Computed values

one Ti atom on free-standing monolayer 1H-WSe2 with O in place of one Se of the upper face, at the transition state for passing through; r2SCAN+rVV10; Δz from the sheet mid-plane (positive upward) -0.14 angstrom; net atomic charge of Ti from Bader analysis 1.35 e; Hirshfeld magnetic moment of Ti 0.16 μ_B; total spin moment of the cell 0 μ_B; minimum Ti–O separation 2.22 angstrom; minimum Ti–Se separation 2.47 angstrom
one Au atom on substrate-free monolayer 1H-WS2 with an isolated O_S point defect in the top S sublayer, initial adsorption site, atom arriving from below; r2SCAN+rVV10 (remark: this method missed its lab check); Δz from the sheet mid-plane (positive upward) -3.86 angstrom
single Na atom on freestanding monolayer 1H-WS2 with one W and three adjacent S atoms removed from the upper face, TS for passing through the sheet; r2SCAN+rVV10; Δz from the sheet mid-plane (positive upward) -0.50 angstrom; net atomic charge of Na from Bader analysis 0.81 e; Hirshfeld magnetic moment of Na 0.01 μ_B; total spin moment of the cell 1 μ_B; minimum Na–S separation 2.47 angstrom; minimum Na–W separation 3.06 angstrom
Cr single atom + V_Se(top) in free-standing InSe monolayer, TS for passing through the sheet; r2SCAN+rVV10; Δz from the sheet mid-plane (positive upward) 1.76 angstrom; net atomic charge of Cr from Bader analysis 0.69 e; Hirshfeld magnetic moment of Cr 3.89 μ_B; total spin moment of the cell 4 μ_B; minimum Cr–Se separation 2.43 angstrom; minimum Cr–In separation 2.70 angstrom
one Ca atom on substrate-free monolayer 1H-MoS2 with an isolated O_S point defect in the top S sublayer, at its adsorption site for approach from above; r2SCAN+rVV10 (remark: this method missed its lab check); Δz from the sheet mid-plane (positive upward) 2.90 angstrom
single Pt atom on freestanding monolayer 1H-MoS2 with one Mo and three adjacent S atoms removed from the upper face, at the lowest-energy site; r2SCAN+rVV10; Δz from the sheet mid-plane (positive upward) -0.34 angstrom; net atomic charge of Pt from Bader analysis -0.21 e; Hirshfeld magnetic moment of Pt 0.00 μ_B; total spin moment of the cell 0 μ_B; minimum Pt–S separation 2.30 angstrom; minimum Pt–Mo separation 2.91 angstrom
one Sn atom on free-standing monolayer 1H-WS2 with two neighbouring S vacancies in the upper face, where it lands from above; r2SCAN+rVV10 (remark: this method missed its lab check); Δz from the sheet mid-plane (positive upward) 2.35 angstrom
one Pd atom on free-standing monolayer 1T-HfS2 with one S vacancy in the upper face, at the transition state for passing through; r2SCAN+rVV10; Δz from the sheet mid-plane (positive upward) -0.19 angstrom; net atomic charge of Pd from Bader analysis -0.28 e; minimum Pd–S separation 2.44 angstrom; minimum Pd–Hf separation 2.56 angstrom; distortion energy of the sheet 0.66 eV
one W atom on free-standing monolayer 1H-WS2 with one S vacancy in the upper face, at the transition state for passing through; r2SCAN+rVV10; Δz from the sheet mid-plane (positive upward) 0.33 angstrom; net atomic charge of W from Bader analysis 0.89 e; Hirshfeld magnetic moment of W 0.00 μ_B; total spin moment of the cell 0 μ_B; minimum W–S separation 2.33 angstrom; shortest W-W separation 2.38 angstrom
one Li atom on substrate-free monolayer 1H-MoS2 with an isolated O_S point defect in the top S sublayer, at its adsorption site for approach from above; r2SCAN+rVV10 (remark: this method missed its lab check); Δz from the sheet mid-plane (positive upward) 2.66 angstrom
one Zn atom on substrate-free monolayer 1H-WS2 with an isolated O_S point defect in the top S sublayer, at its adsorption site for approach from above; r2SCAN+rVV10 (remark: this method missed its lab check); Δz from the sheet mid-plane (positive upward) 3.58 angstrom
single Fe atom on freestanding h-BN monolayer with a 21.8° tilt grain boundary of pentagon-heptagon (5-7) pairs containing N-N bonds, at its adsorption site for approach from above; r2SCAN+rVV10 (remark: this method missed its lab check); Δz from the sheet mid-plane (positive upward) 2.14 angstrom
one potassium atom on an unsupported 1T-phase PtSe2 monolayer with one selenium vacancy on the upper side, initial adsorption site, atom arriving from below; r2SCAN+rVV10 (remark: this method missed its lab check); Δz from the sheet mid-plane (positive upward) -3.62 angstrom
isolated zinc atom on a free-standing hexagonal BN monolayer with a single nitrogen vacancy, TS for passing through the sheet; r2SCAN+rVV10; Δz from the sheet mid-plane (positive upward) 0.93 angstrom; net atomic charge of Zn from Bader analysis 0.35 e; Hirshfeld magnetic moment of Zn 0.07 μ_B; total spin moment of the cell 1 μ_B; minimum Zn–B separation 1.90 angstrom; distortion energy of the sheet 4.69 eV
Co single atom + V_Te(top) in free-standing 1H-MoTe2 monolayer, TS for passing through the sheet; r2SCAN+rVV10; Δz from the sheet mid-plane (positive upward) -2.89 angstrom; net atomic charge of Co from Bader analysis 0.40 e; Hirshfeld magnetic moment of Co 1.86 μ_B; total spin moment of the cell 3 μ_B; minimum Co–Te separation 2.43 angstrom; distortion energy of the sheet 0.36 eV
one sodium atom on an unsupported 1T-phase SnS2 monolayer with one sulfur vacancy on the upper side, TS for passing through the sheet; r2SCAN+rVV10; Δz from the sheet mid-plane (positive upward) 2.93 angstrom; net atomic charge of Na from Bader analysis 0.90 e; minimum Na–S separation 2.66 angstrom; distortion energy of the sheet 1.59 eV